Simulation summary

At the SevenNet-0 (machine-learned potential) level, neutral V_{Pt} (next to 4 Ni and 8 Pt) in Pt4NiAu (P4/mmm) (24-site supercell, all Δμ = 0 relative to the elemental phases) shows a ΔEf of 1.09 eV.
According to OFR2, a neutral W vacancy (next to 4 Ti and 4 W) in TiW (Pmmn) (32-atom cell, Ti-rich) (remark: doubtful: it includes the strain energy of another functional's geometry) has a ΔEf of 2.47 eV.
According to HSE06, neutral Ca_{i} in Ca2Mg5Y (I4/mmm) (32-site supercell, all Δμ = 0 relative to the elemental phases) (remark: doubtful: it includes the strain energy of another functional's geometry) has a ΔEf of 1.57 eV.
At the r²SCAN level, a neutral Hg-on-Cd antisite (next to 4 Te) in Cd2HgSeTe2 (P3m1) (36-atom cell, from the pure elements) shows a ΔEf of 0.75 eV.
According to optB88-vdW, neutral V_{Sn} (site 3 of 4) in Sr3Cu2Sn7 (P2/m) (24-site supercell, all Δμ = 0 relative to the elemental phases) (remark: doubtful: it includes the strain energy of another functional's geometry) has a ΔEf of 0.62 eV.
According to GGA-PBEsol, neutral O_{i} in MgPbSn4Se6 (P2/m) (24-site supercell, all Δμ = 0 relative to the elemental phases) has a ΔEf of -0.99 eV.
At the MS-PBEl level, neutral Ti_{Ta} in Ti5TaIr2 (P-4m2) (32-site supercell, all Δμ = 0 relative to the elemental phases) (remark: doubtful: it includes the strain energy of another functional's geometry) shows a ΔEf of -0.03 eV.
At the SevenNet-l3i5 (machine-learned potential) level, neutral V_{Pt} in ScHfPt (Pnma) (24-site supercell, all Δμ = 0 relative to the elemental phases) shows a ΔEf of 3.81 eV.
At the HSE06 level, a neutral Ta-on-Hf antisite (3-fold site) in Hf2Ta2C3 (R3m) (28-atom cell, from the pure elements) (remark: doubtful: it includes the strain energy of another functional's geometry) shows a ΔEf of 0.27 eV.
According to HSE06, neutral Ga_{i} in GaAl2P2Sb (Cm) (54-site supercell, all Δμ = 0 relative to the elemental phases) (remark: doubtful: it includes the strain energy of another functional's geometry) has a ΔEf of 3.19 eV.
At the GGA-PBEsol level, neutral V_{Si} (site 9 of 11) in ordered Ge1.5Si5.5C (P1) (32-site supercell, all Δμ = 0 relative to the elemental phases) (remark: doubtful: it relaxed to a cell whose proportions differ from the given one's by over 8%) shows a ΔEf of 1.27 eV.
According to LDA, neutral O_{i} in Ti4NiAgAl6 (Imm2) (24-site supercell, all Δμ = 0 relative to the elemental phases) (remark: doubtful: it includes the strain energy of another functional's geometry) has a ΔEf of -3.71 eV.